Computed values

Crystal  Case  Method  Remark  Isotropic ¹⁷⁷Hf hyperfine coupling a [MHz]  Axial ¹⁷⁷Hf hyperfine coupling b (A∥ = a + 2b) [MHz]
monoclinic hafnium dioxide  S–S complex (S_O–S_O), charge -1, spin 1/2, on the O site with 3 Hf at a mean 2.08 Å and the O site with 3 Hf at a mean 2.08 Å, about C1 symmetry, nucleus: Hf with 7 O at 2.04 to 2.20 Å, 4.02 Å from the atom with the most spin  HSE06  hardly checked against measurements for such a metal; the orbital term is left out, and may be large; the isotropic part lacks core polarization  33.1  -0.83